Calculations on a neutral Ta vacancy in M'-yttrium tantalate in P2/c (simulation box of 24 atoms) with AM05 yield a net spin moment of the cell of 3.064 μB and a largest spin moment on one atom of 0.907 μB.
Calculations on the (0001) surface of β-germanium nitride (t_film = 6.2 Å) with PBEsol yield an electron affinity of 5.04 eV.
With PBEsol, we obtain for Zr₄C₃N in Pm3̄m a density of states within about 0.4 eV of the Fermi level of 0.201 states/eV per atom and an energy of mixing from ZrN and ZrC in the Fm-3m structure of -39.84 meV/atom.
Calculations on the neutral C interstitial in C11b FeAl₂ (27-atom supercell, elemental reference states) with SevenNet-l3i5+D3(BJ) (machine-learned potential) yield a formation energy of 1.93 eV.